Simulation summary

[DFT-PBEsol] Co4VZrSi4 in C2/m: mean distance d_avg of the 16 nearest atoms from the V site = 2.900 Å